{"formula": "a Ge dangling bond (backed by two Ge and one O) near the interface of HfO2 on Ge(001)", "case": "0.4 Å into the Ge from interface 2, the lower (001) face of Ge against HfO2, total charge 0, reaction: among the atoms of Ge• + HF, a step that breaks Ge-O, O-Hf, O-Hf, O-Hf, Hf-O, Hf-O, Hf-O, O-Hf, O-Hf, O-Hf, O-H and Hf-F and forms Ge-F and Ge-H", "xc": "r2SCAN", "remark": "one path at one site in one model; the start was held apart, and is no minimum; may include a change elsewhere in the stack; the path dips below its start; not checked against measurements", "energy change from the isolated neutral dangling bond and gaseous HF to the initial state [eV]": -0.80}
{"formula": "Ge DB (Si3≡Ge•) near the relaxed-Si0.75Ge0.25(001)/SiO2 interface", "case": "0.5 Å into the Si0.75Ge0.25 from interface 2, total charge 0, reaction: Ge• + HF → Ge-F + H", "xc": "RPBE", "remark": "one path at one site in one model; not checked against measurements", "energy change from the isolated neutral dangling bond and gaseous HF to the initial state [eV]": -0.03, "transition-state energy relative to the isolated neutral dangling bond and gas-phase HF [eV]": 2.03, "final-state energy, EFS, with the bare neutral dangling bond and HF in the gas phase as the energy zero [eV]": 1.78, "reaction energy at infinite separation of reactants and products [eV]": 1.61}